WMnBa2O6 [I4/mmm], substitutional Ta on the W site, 1/4 substitution; HISS (remark: not the ground state); calculated gap between filled and empty levels: 0.000 eV; net spin moment of the cell: 19 μB; largest spin moment on one atom: 4.328 μB